Compound; Method; Remark; Result
TaIr3(100) [Pm-3m] on TaP(001) [I41md]; r²SCAN+rVV10; the work of separation and contact potential missed their lab checks; "separation work 4.36 J m-2; V_CPD 0.66 eV"
TaO2(100) [P42/mnm] on GaAs(110) [F-43m]; r²SCAN+rVV10; this method failed a lab check: work of separation; separation work 0.33 J m-2
AlF3(0001) [R-3c] on Ta2O5(100) [C2/c]; r²SCAN+rVV10; -; "separation work 1.27 J m-2; interface dipole potential step ΔV 1.93 eV"
P63/mmc Tm(10-10) on I41/a CaMoO4(001); r²SCAN+rVV10; this method failed a lab check: work of separation; separation work 3.07 J m-2
F-43m BAs(110) on P3121 GeO2(10-11); r²SCAN+rVV10; -; "separation work 1.08 J m-2; interface dipole potential step ΔV -0.13 eV"
Ca4As2O(001) [I4/mmm] on MgSc2S4(100) [Fd-3m]; r²SCAN+rVV10; -; separation work 0.94 J m-2
AuSn(0001) [P63/mmc] on AlSb(111)B [F-43m]; r²SCAN+rVV10; this method failed a lab check: work of separation; separation work 1.20 J m-2
Ti6Ge5(010) [Ibam] on SrMnO3(110) [Pm-3m]; r²SCAN+rVV10; this method failed a lab check: work of separation; separation work 3.98 J m-2
P-43m Cu3TaTe4(100) on Fm-3m KH(100); r²SCAN+rVV10; -; "separation work 0.52 J m-2; interface dipole potential step ΔV 1.46 eV"
La2O3(110) [Ia-3] on Cu3TaS4(110) [P-43m]; r²SCAN+rVV10; -; "separation work 0.89 J m-2; interface dipole potential step ΔV -2.91 eV"
Fm-3m Rh(111) on I-42d SiO2(100); r²SCAN+rVV10; this method failed a lab check: work of separation; separation work 1.02 J m-2
Cu3Sn(100) [Pmmn] on ScB12(111) [Fm-3m]; r²SCAN+rVV10; -; "separation work 2.59 J m-2; V_CPD -0.96 eV"
Cmcm La3TaO7(001) on P-4m2 CdZnTe2(100) [zincblende (110)]; r²SCAN+rVV10; -; separation work 0.41 J m-2
MgSiAs2(001) [I-42d] on Ge(100) [Fd-3m], lattice match 2; r²SCAN+rVV10; -; "separation work 1.30 J m-2; interfacial dipole shift -0.10 eV"
Pd(001) on AlPO4(10−12) (berlinite structure); r²SCAN+rVV10; this method failed a lab check: a work of adhesion's change between two substrates; "ideal work of separation (W_sep) 0.73 J m-2; W_adh (upper limit 2 × metal surface energy) 0.73 J m-2; contact angle θ 131 deg"
bilayer CoPS3; r²SCAN+rVV10; this method failed a lab check: work of separation; interfacial work of separation 0.278 J m-2
MnPd(001) [P4/mmm] on YSi2(001) [I41/amd]; r²SCAN+rVV10; -; "separation work 4.16 J m-2; V_CPD 0.16 eV"
P-43m Cu3NbSe4(110) on Pmc21 AlGaN2(100) [wurtzite (11-20)]; r²SCAN+rVV10; -; "separation work 0.77 J m-2; interface dipole potential step ΔV 1.77 eV"
R-3c Al2O3(0001) on Pn-3m SiC2N4(111); r²SCAN+rVV10; -; separation work 1.24 J m-2
NbAs(001) [I41md] on BN(0001) [P63/mmc]; r²SCAN+rVV10; this method failed a lab check: work of separation; separation work 0.37 J m-2
Ga(010) on MgO(001) (rock salt structure); r²SCAN+rVV10; this method failed a lab check: a work of adhesion's change between two substrates; "ideal work of separation (W_sep) 0.55 J m-2; W_adh (upper limit 2 × metal surface energy) 0.55 J m-2"
NiSb(0001) [P63/mmc] on CaH2(001) [Pnma]; r²SCAN+rVV10; this method failed a lab check: work of separation; separation work 1.14 J m-2
Pd2Si(11-21) [P-62m] on Si2N2O(100) [Cmc21]; r²SCAN+rVV10; this method failed a lab check: work of separation; separation work 1.92 J m-2
Ag(111) on Si3N4(10−10) (α-silicon nitride structure); r²SCAN+rVV10; this method failed its lab check; "ideal work of separation (W_sep) 1.20 J m-2; W_adh (upper limit 2 × metal surface energy) 1.20 J m-2; contact angle θ 92 deg"
Pd3S(110) [Cmcm] on CuNbO3(110) [C2/m]; r²SCAN+rVV10; this method failed a lab check: work of separation; separation work 0.89 J m-2
LiZn(100) [Fd-3m] on NbAs(001) [I41md]; r²SCAN+rVV10; the work of separation and contact potential missed their lab checks; "separation work 1.33 J m-2; V_CPD -1.10 eV"
P63mc BeO(11-20) on R3m Ga3PO7(11-20); r²SCAN+rVV10; -; "separation work 1.45 J m-2; interface dipole potential step ΔV 0.15 eV"
Zr2Si(001) [I4/mcm] on Ag2O(100) [Pn-3m]; r²SCAN+rVV10; this method failed a lab check: work of separation; separation work 5.59 J m-2
Si(111) [Fd-3m] on RbTmO2(10-14) [R-3m]; r²SCAN+rVV10; -; "separation work 1.19 J m-2; interface dipole potential step ΔV 2.86 eV"
In(110) [I4/mmm] on SiO2(01-11) [P3221]; r²SCAN+rVV10; this method failed a lab check: work of separation; separation work 0.48 J m-2
Cu3VSe4(110) [P-43m] on ZnAl2O4(110) [Fd-3m]; r²SCAN+rVV10; -; "separation work 0.87 J m-2; interface dipole potential step ΔV 1.20 eV"
NbAs(001) [I41md] on Sc2O3(100) [Ia-3]; r²SCAN+rVV10; this method failed a lab check: work of separation; separation work 0.91 J m-2